| crystal | space group | theory | calculated density [g/cm3] | signed distance to the hull of all other phases (positive above) [meV atom⁻¹] | cohesive energy (E_coh) [eV/atom] |
|---|---|---|---|---|---|
| Au3AsS3 | R3c | r2SCAN+rVV10 | 8.46 | 15 | 3.48 |
| PbRu2O6 | P-31m | DFT (r2SCAN) | 6.90 | -11 | 4.78 |